Task: estimate the linear response in r2SCAN result for Hf6BC5 (C2/m, #12).
Answer: electron-phonon coupling strength 0.22

Task: estimate the linear response in r2SCAN result for SnNb2ZrH6 (I4/mmm, #139).
Answer: electron-phonon coupling strength 0.72